Computed values

bare Ru(0001), surface Ru atom (bonded to 9 Ru, and to N of the adsorbate; 0.1 Å above the adsorbate-free surface's top heavy atom; one of 2 alike) beside intact adsorbed Zr(NMe2)4, coverage 0.99 per nm² by r²SCAN+rVV10 -> shortest bond length Ru-Ru 2.63 Å, longest bond length Ru-Ru 2.89 Å, bond length Ru-N (to the adsorbate) 2.22 Å